Calculated properties

| compound | symmetry | method | remark | result |
|---|---|---|---|---|
| Ta4Ni | I4/m | PBE | - | atomic volume 16.9 A^3/atom |
| Cs3Ni(CN)3 | P-62m | r2SCAN | - | formation energy per atom -0.41 eV atom⁻¹ |
| LiNiMnO4 | P-1 | r²SCAN+U | - | site magnetic moment (max.) 2.58 μB; μ_0M_s 0.00 T; E(lowest non-FM order) − E(FM) -27 meV per magnetic atom |
| ScPaF8 | P422 | r²SCAN+rVV10 | - | formation energy per atom -4.13 eV atom⁻¹ |
| Al2 B3 Cu5 S10 | C2 | PBE | - | magnetic moment 0.00 Bohr magnetons per atom |
| Ti2TcCu | Fm-3m | r2SCAN | - | magnetic moment 0.00 Bohr magnetons per atom |
| Co2 Ge1 Zr1 | Fm-3m | r2SCAN | - | D_calc 8.51 g/cm³; energy relative to competing phases 87 meV/atom; energy of cohesion 5.18 eV atom⁻¹; N(E_F) 0.18 per eV per atom |
| LaAgAs2 | P4/nmm | PBEsol | - | atomic volume 21.7 A^3/atom |
| zirconium monochloride (ZrCl) | R-3m | rev-vdW-DF2 | - | D_calc 4.68 g/cm³; energy relative to competing phases -32 meV/atom; N(E_F) 0.27 per eV per atom |
| erbium(III) hydroxide (Er(OH)3) | P63/m | r2SCAN | 4f moments left out | magnetic moment 0.00 Bohr magnetons per atom |
| Al2 Li1 Sc3 | P4/nmm | r2SCAN | - | formation energy per atom -0.33 eV atom⁻¹ |
| Ga2 Li1 Na1 Te4 | I222 | HSEsol | - | calculated band gap 0.95 eV |
| La1 Te2 Tl1 | R-3m | r2SCAN | - | D_calc 6.48 g/cm³; energy relative to competing phases -32 meV/atom |
| O4 Si1 V1 Zn1 | Imma | r2SCAN | - | site magnetic moment (max.) 2.09 μB; μ_0M_s 0.00 T; E(lowest non-FM order) − E(FM) -277 meV per magnetic atom |
| Ca1 Pb1 Sr1 | Pnma | HSE06 | - | calculated band gap 0.64 eV |
| Br2 N1 V1 | Pmmn | r²SCAN+rVV10 | - | magnetic moment 0.00 Bohr magnetons per atom |
| Cl7 Y1 Zr1 | R3 | r²SCAN+D4 | - | D_calc 2.67 g/cm³ |
| Ag2 Be1 S4 Si1 | I-4 | r²SCANh | - | formation energy per atom -0.69 eV atom⁻¹ |
| H1 Pd3 Tm1 | P63/mmc | r2SCAN | - | D_calc 11.47 g/cm³; N(E_F) 0.18 per eV per atom |
| C1 Cl2 Cr4 N2 | P-3m1 | r²SCAN+rVV10 | - | D_calc 4.91 g/cm³; energy relative to competing phases 89 meV/atom; energy of cohesion 4.69 eV atom⁻¹ |
| As2 Mn1 Zn2 | P-3m1 | PBE | - | formation energy per atom -0.03 eV atom⁻¹ |
| Cu1 Li1 Na2 S2 | P4/nmm | r2SCAN | - | D_calc 2.95 g/cm³; energy of cohesion 3.34 eV atom⁻¹ |
| quadruple perovskite NaCu3V4O12 | - | PBEsol+DMFT at 600 K, paramagnetic | - | correlation-induced mass enhancement calculated with DMFT 2.9; electronic specific heat coefficient γ per formula unit from dynamical mean-field theory 89.1 mJ/(mol K²); largest equal-time local moment along one axis in DMFT 1.54 μB; largest screened local moment along one axis from paramagnetic DMFT 0.6 μB; PM-state E_gap (DMFT) 0.0 eV |
| zirconium nitride iodide (ZrNI) | P-3m1 | HSE06 | - | calculated E_g (direct) 2.74 eV |